Simulation summary

| Compound | Case | Method | Remark | Result |
|---|---|---|---|---|
| bare Cu(111) slab | reaction Rh(acac)3 → Rh(acac)2* + acac* (Rh(acac)3 = tris(acetylacetonato)rhodium), 1.48 nm² cell, gas at 10 Pa | transition-state theory on r2SCAN+rVV10 | this method missed its lab check on sticking probabilities; a lower, reacted state exists; with estimated vibrations | log10 of the net turnover frequency in s⁻¹ at 150 °C, neglecting competing reactions 1.0; log10 of the net turnover frequency in s⁻¹ at 250 °C, neglecting competing reactions 0.2; log10 of the net turnover frequency in s⁻¹ at 350 °C, neglecting competing reactions -0.3; log10 of the net turnover frequency in s⁻¹ at 450 °C, neglecting competing reactions -0.6 |
| clean TiN(100) | reaction Mo(cht)(CO)3 → C10H7MoO3* + H* (by C-H scission, on the surface's metal atoms; Mo(cht)(CO)3 = tricarbonyl(cycloheptatriene)molybdenum) at a full inhibitor layer of ethanol (bound by EtOH → C2H5O* + ½ H2; 6.7 per nm²), 1.78 nm² cell, gas at 10 Pa | transition-state theory on optB88-vdW//r2SCAN+rVV10 | not checked against measurements; from a constrained structure, not a true saddle; its electronic state is in doubt; other bonds change too; the final products' energy is unknown; with estimated vibrations | log10 of the net turnover frequency in s⁻¹ at 150 °C, neglecting competing reactions -35.6; log10 of the net turnover frequency in s⁻¹ at 250 °C, neglecting competing reactions -29.4; log10 of the net turnover frequency in s⁻¹ at 350 °C, neglecting competing reactions -25.2 |
| bare W(110) slab | reaction Si(OH)(OtBu)3 → Si(OH)(OtBu)2* + OtBu* (Si(OH)(OtBu)3 = tris(tert-butoxy)(hydroxy)silane) at a full inhibitor layer of aniline (bound by aniline → C6H6N* + ½ H2; 2.7 per nm²), 1.48 nm² cell, gas at 10 Pa | transition-state theory on rev-vdW-DF2//r2SCAN+rVV10 | not checked against measurements; from a constrained structure, not a true saddle; the final products' energy is unknown; with estimated vibrations | log10 of the net turnover frequency in s⁻¹ at 150 °C, neglecting competing reactions -65.1; log10 of the net turnover frequency in s⁻¹ at 250 °C, neglecting competing reactions -53.5; log10 of the net turnover frequency in s⁻¹ at 350 °C, neglecting competing reactions -45.6 |
| amorphous HfO2 surface with 6.7 F atoms per nm² | MoO2Cl2 adsorbed on a full inhibitor layer of (dimethylamino)trimethylsilane (bound by SiMe3(NMe2) + F* → C2H6N* + SiC3H9F; 2.5 per nm²), less one molecule per cell,, 1.19 nm² cell | r2SCAN+rVV10 | not checked against measurements; one patch of a glass that a learned potential made; the slab has a lower form | adsorption energy of the intact molecule, negative when bound -1.43 eV |
| a-SiO2 (4.1 OH/nm²) | reaction [C7H5O2]* + MoO2Cl2 → Cl* + [C7H5O2]MoO2Cl at a full inhibitor layer of benzoic acid (bound by PhCOOH + OH* → C7H5O2* + H2O; 3.4 per nm²), less one molecule per cell,, 1.45 nm² cell | r2SCAN+rVV10 | not checked against measurements; a higher saddle may lie on the way; from a constrained structure, not a true saddle; one patch of a glass that a learned potential made; the slab has a lower form | ETS − E(separated reactants) 0.31 eV; energy barrier with respect to the adsorbed state 1.26 eV |
| bare Ru(10-10) | reaction Hf(NMe2)4 → Hf(NMe2)3* + NMe2* (Hf(NMe2)4 = tetrakis(dimethylamido)hafnium) at a full inhibitor layer of (dimethylamino)trimethylsilane (bound by SiMe3(NMe2) → SiC5H14N* + ½ H2; 2.2 per nm²), 0.92 nm² cell | r2SCAN+rVV10 | an unconfirmed saddle; r2SCAN+rVV10's magnetism here may be an artefact; the inhibitors move aside, over an unknown barrier | Hf–N distance between the reacting atoms in the transition state 3.70 angstrom; N–Ru distance between the reacting atoms in the transition state 2.57 angstrom |